Simulation summary

We ran RPBE//r2SCAN+rVV10 on the reaction O-MoCl4* + AlEt3 → O-MoEtCl3* + AlEt2Cl (ligand swap with a co-reactant; following O-H* + MoCl5 → O-MoCl4* + HCl; the grafted Mo is bonded to one O of the surface) on α-cristobalite SiO2(101) with 4.9 single silanols per nm² (1.63 nm² cell) (remark: not checked against measurements) and found that its E$_{ads}$ before reaction (negative = bound) is 0.33 eV, its E$_{rxn}$ (separated products vs. separated reactants) is -0.65 eV, its ΔE$_{rxn}$ from the separated reactants to the separated products, at the most favourable site found is -0.73 eV, its reaction energy excluding product desorption (separated reactants to adsorbed products) is -0.49 eV and its energy required to desorb the gaseous product is -0.16 eV.
We ran r2SCAN+rVV10 on the Gd_Hf defect at the head-to-tail 90° (011) domain wall in Pca21 HfO$_2$ (twin operation: (a,c,b) (b↔c), charge: -1, defect coordinates (nonpolar parent cell): (0.5, 0.5, 0), wall area/defect: 74 Å²) (remark: not checked against measurements; the two domains differ here, though by symmetry they shouldn't; the periodic cell distorts the wall's potential step; the wall slides freely from some places; uncorrected for its images' field, which can attract the wall) and found that its defect–domain-wall binding energy (positive = attractive) is 0.194 eV.
We ran r2SCAN+rVV10 on a slab model of the orthorhombic Pca21 Hf$_{0.5}$Zr$_{0.5}$O$_2$ (111) surface (free-standing, 5 cation layers) (c-axis polarization, Hf and Zr occupying alternate planes, 1×2 lateral cell, adsorbed OH⁻ on the positive face and H⁺ on the negative face, each at a coverage of 3 per 91 Å²) (remark: not checked against measurements) and found that its energy of the parent bulk crystal relative to the bulk monoclinic (P21/c) phase is 38.7 meV per cation.
We ran harmonic transition-state theory on RPBE//rev-vdW-DF2 on HCN* → CH* + N* on the Si-terminated CoSi$_2$(111) surface and found that its log₁₀ of the forward rate constant k$_f$ (s⁻¹) at 200 °C is -7.5, its log₁₀ of the forward rate constant k$_f$ (s⁻¹) at 300 °C is -3.9, its log₁₀ of the forward rate constant k$_f$ (s⁻¹) at 400 °C is -1.3 and its log10 of the fraction of gas-phase collisions with the surface that lead to reaction at 300 °C is -15.3.
When the gas-phase reaction W(NtBu)2Cl2 → W(NtBu)2Cl + Cl is calculated with CCSD(T)//PBE0-D3(BJ), the bond dissociation enthalpy at 298 K is 436.0 kJ mol⁻¹.
We ran r2SCAN on the polar Pca2₁ phase of ZrO$_2$ with 3.12 cat.% Be and compensating vacancies on 1.56% of O sites (cell relaxed to zero stress, single Zr$_{31}$BeO$_{63}$ SQS, lowest-energy polarization inversion path found with no imposed uniformity, 32 f.u.) (remark: not checked against measurements) and found that its energy barrier for polarization reversal is 20.1 meV per formula unit.
When the gas-phase reaction InMe2(NiPr2) → InMe2(NHiPr) + propene is calculated with ωB97M-V//PBE0-D3(BJ) (remark: not checked against measurements), the ΔH_298K for the reaction is 66.0 kJ mol⁻¹, the reaction Gibbs energy, Δ$_r$G, at T = 298 K and p = 1 bar is 8 kJ mol⁻¹, the reaction Gibbs energy, Δ$_r$G, at T = 500 K and p = 1 bar is -32 kJ mol⁻¹ and the reaction Gibbs energy, Δ$_r$G, at T = 700 K and p = 1 bar is -71 kJ mol⁻¹.
When an In atom (bonded to 6 O at 2.09 to 2.39 Å) in amorphous InGaO_x (In/Ga = 1/1) (quenched sample no. 3, free of defects) is calculated with r2SCAN (remark: such values missed their lab check, which had only other elements; a learned potential made the glass), the indium-115 quadrupolar coupling C_Q is -155 MHz and the η (EFG) is 0.78.
When the reaction Mo((CH3)3CN)(N(CH3)2)* → Mo(N(CH3)2)* + (CH3)3CN* on Si-terminated Mo5Si3(110) is calculated with harmonic transition-state theory on optB88-vdW//rev-vdW-DF2 (remark: the same calculation in rev-vdW-DF2 missed its lab check on barriers; a ligand is bound by another atom than usual; no saddle was found on the path), the log₁₀ of the forward rate constant k$_f$ (s⁻¹) at 200 °C is 11.3, the log₁₀ of the forward rate constant k$_f$ (s⁻¹) at 300 °C is 12.1 and the log₁₀ of the forward rate constant k$_f$ (s⁻¹) at 400 °C is 12.7.
We ran LDA on TiO$_2$:Zr (rutile, 1 Zr_Ti in 8 f.u.) ((110) film clamped to the lattice of RuO2, space group C2, the ideal rutile cell's axes a ≤ b, single domain at 0 K and fixed strain) (remark: the same calculation in r2SCAN+rVV10 missed its lab check; functionals give different space groups; for one orientation of the dopants; the field probably drives it into or near another form; the cell is polar, so this may be a frozen ferroelectric's response; undoped rutile TiO2 comes out much too soft) and found that its out-of-plane ε$_r$ between E = −1 and +1 MV/cm is 212, its field-induced polarization perpendicular to the film at 1 MV/cm, for the stiffer field polarity is 13.17 μC/cm² and its stored energy density at an out-of-plane field of 1 MV/cm in the stiffer direction is 6.21 J/cm³.
We ran optB88-vdW//rev-vdW-DF2 on the reaction Ti(NH)Cl4* → TiCl4* + NH* on N/Ti-terminated TiN(100) (remark: this method puts whole depositions too far uphill) and found that its energy change of the surface reaction, each species adsorbed on its own is 0.27 eV.
When gaseous SiF2(OCH2CF3) (name: difluoro(2,2,2-trifluoroethoxo)silicon) is calculated with ωB97M-V//ωB97X-D3(BJ) (remark: not checked against measurements), the adiabatic electron affinity (AEA) is 2.67 eV.
When a surface O atom (bonded to 2 Zr; accepting an H bond from N; 0.4 Å below the adsorbate-free surface's top heavy atom) beside reacted Hf(NEtMe)4 (turned into C12H33HfN4 (with H from the slab, on O and Zr)) on hydroxyl-covered monoclinic ZrO$_2$(-111) with a bridging OH density of 4.5 × 10¹⁴ cm⁻² (adsorbate coverage of 0.75 per nm²) is calculated with r2SCAN+rVV10 (remark: other products may be lower), the smallest bond length d(O–Zr) is 1.99 Å, the largest bonded O–Zr distance is 2.03 Å and the r(H···A) as hydrogen-bond acceptor from N–H is 1.67 Å.
When the gas-phase reaction SiMe3(NHEt) → SiMe3 + NHEt is calculated with a collision-limit estimate on ωB97M(2)//PBE0-D3(BJ) (remark: not checked against measurements), the upper-bound log10 k(p→∞) at 200 °C, with k in s⁻¹ is -28.4, the upper-bound log10 k(p→∞) at 300 °C, with k in s⁻¹ is -20.1 and the upper-bound log10 k(p→∞) at 400 °C, with k in s⁻¹ is -14.3.
We ran r2SCAN on orthorhombic LuCoGe$_2$ [#63] (crystal structure from r2SCAN, cell edges a, c, b in order of increasing length) and found that its ballistic-limit conductance per cross-sectional area, current crossing the (111) plane is 0.676 ×10¹⁵ S/m².
We ran r2SCAN+rVV10//rev-vdW-DF2 on TiCl$_2$/Ti$_5$Si$_3$(0001) with mixed Si/Ti termination (remark: the same calculation in rev-vdW-DF2 missed its lab check; run without spin, with rev-vdW-DF2's change with spin added; the program warned about an electronic state; some starts fell apart, so it may be short-lived) and found that its energy of formation from Ti(s), HCl(g) and H$_2$(g) is -4.99 eV.